Q: What does DFT-r2SCAN give for chalcopyrite copper gallium diselenide?
A: The calculated density is 5.54 g cm⁻³, the energy above the lowest-energy combination of other phases is -42 meV/atom and the atomisation energy per atom is 3.52 eV/atom.
In the lab, it shows a density of 5.56 g/cm³ (chalcopyrite) and a cohesive energy of 3.456 eV per atom (heat of atomization).

Task: estimate the DFT-PBEsol result for AcGa₂ (P6/mmm).
Answer: calculated density 8.08 g cm⁻³ and Fermi-level density of states 0.64 per eV per atom